First-principles data

cubic copper (Fm-3m), Si adatom on the (111) surface, Si adsorbed at the A-type step (close-packed, square microfacet) of unreconstructed (557), terrace width 12.4 Å, 7.6 Å of step per Si, coordinated to 2 Cu at the step foot, 2 at the step edge and 1 on the terrace
functional: PBEsol
height above the unrelaxed step edge: -0.25 Å
offset from the unrelaxed step edge towards the lower terrace: 1.96 Å
shortest Si-Cu distance: 2.33 Å

cubic cobalt (Fm-3m), Cl adatom on the (111) surface, stepped (332) slab, no reconstruction, step type: B (close-packed, triangular microfacet), terrace width: 11.3 Å, coverage: 1 Cl per 7.3 Å of step, site: step, bonded neighbors: 2 edge Co
functional: PBEsol
height above the unrelaxed step edge: 1.64 Å
offset from the unrelaxed step edge towards the lower terrace: 0.67 Å
shortest Cl-Co distance: 2.21 Å

hexagonal ruthenium metal (P63/mmc), I adatom on the (0001) surface, unreconstructed, with the A step (close-packed, with a square microfacet), on the vicinal (01-19) surface with terraces 10.5 Å wide on average, between A and B steps in turn, one I per 8.1 Å of step, with I at the step, bonded to 1 Ru of the step's foot, 2 Ru of the terrace and 1 Ru of the step's edge
functional: PBEsol
height above the unrelaxed step edge: 0.10 Å
offset from the unrelaxed step edge towards the lower terrace: 2.90 Å
shortest I-Ru distance: 2.66 Å